According to PBEsol, a (001) film of FeF2 (about 10 Å thick) (remark: not the ground state) has a largest atomic spin magnetic moment of 3.526 Bohr magnetons.